We ran r2SCAN+rVV10 with HSE06 band edges on Fm-3m BaTe(100) on I41/a SrWO4(001) and found that its valence band offset Ev(film) − Ev(substrate) is 3.92 eV and its conduction band offset Ec(film) − Ec(substrate) is 0.0164 eV.
We ran r2SCAN+rVV10 with HSE06 band edges on the Cs2SnCl6 (110) (Fm-3m)/GaSb (110) (F-43m) heterojunction and found that its valence band offset Ev(film) − Ev(substrate) is -3.72 eV and its conduction band offset Ec(film) − Ec(substrate) is -0.415 eV.
We ran r2SCAN+rVV10 with HSE06 band edges on the BaTiO3 (100) (Amm2)/ZrO2 (001) (P4_2/nmc) heterojunction and found that its valence band offset Ev(film) − Ev(substrate) is 0.906 eV and its conduction band offset Ec(film) − Ec(substrate) is -1.27 eV.
We ran r2SCAN+rVV10 with HSE06 band edges on P213 FeSi(110) on Pnma Bi2S3(100) and found that its valence band offset Ev(film) − Ev(substrate) is 0.677 eV and its conduction band offset Ec(film) − Ec(substrate) is 0.507 eV.